Calculated properties

Q: What does r2SCAN meta-GGA give for BiC2GeZr4 (space group P-6m2) (remark: metallic, and in good metals electrons carry most of the heat)?
A: The Pugh's ratio B/G is 1.81, the longitudinal elastic wave velocity (vl) is 5.48 km/s, the transverse sound velocity is 3.09 km/s, the mean sound speed is 3.44 km/s, the Debye temperature is 393 K and the minimum lattice thermal conductivity is 0.96 W/m·K.

Task: estimate the r2SCAN meta-GGA result for MnNi4Zn7 (space group P-1).
Answer: largest on-site spin moment (sphere-integrated) 3.62 Bohr magnetons